DFT results

| Crystal | Space group | Method | Volume [Å³/atom] |
|---|---|---|---|
| Ba2H3I | No. 164 | PET-OMAD-S (machine-learned potential) | 22.6 |
| Al2B4SbPAs4 | No. 8 | HSE12s | 16.7 |
| LaMgPd2Hg | No. 22 | SevenNet-0 (machine-learned potential) | 21.9 |
| SrCu | No. 12 | PET-MAD-S 1.6 (machine-learned potential) | 31.3 |